First-principles data

[transition-state theory on HSE06-D3(BJ)//r2SCAN+rVV10] Si(100)-(2×1), with one H on each dimer atom, reaction RuCp2 → Ru(C5H5)* + C5H5* (with further changes of bonds, opening one of the surface's Si-Si bonds; RuCp2 = bis(cyclopentadienyl)ruthenium), 1.18 nm² cell, gas at 10 Pa (remark: r2SCAN+rVV10 missed its lab check on sticking probabilities; a higher saddle may lie on the way; other bonds change too; the product can fall back, so it assumes a further step that takes 1 s; the saddle covers only part of the step; with estimated vibrations): log10 of the net rate per site in s⁻¹, ignoring competing reactions (150 °C) = -33.9, log10 of the net rate per site in s⁻¹, ignoring competing reactions (250 °C) = -29.8, log10 of the net rate per site in s⁻¹, ignoring competing reactions (350 °C) = -27.1, log10 of the net rate per site in s⁻¹, ignoring competing reactions (450 °C) = -25.0
[transition-state theory on optB88-vdW//r2SCAN+rVV10] amorphous Si3N4 with surface densities of 4.3 NH2 and 4.3 NH per nm², reaction N-[C2H6ClSi]* + HfCl4 → N-HfCl3* + [C2H6ClSi]Cl at a full inhibitor layer of dichlorodimethylsilane (bound by SiMe2Cl2 + H* → SiC2H6Cl* + HCl; 2.6 per nm²), 1.16 nm² supercell, gas pressure 10 Pa (remark: not checked against measurements; a higher saddle may lie on the way; its edge-sharing tetrahedra may be unusually reactive; one patch of a glass that a learned potential made; the slab has a lower form; with estimated vibrations): log10 of the net rate per site in s⁻¹, ignoring competing reactions (150 °C) = -31.8, log10 of the net rate per site in s⁻¹, ignoring competing reactions (250 °C) = -26.2, log10 of the net rate per site in s⁻¹, ignoring competing reactions (350 °C) = -22.4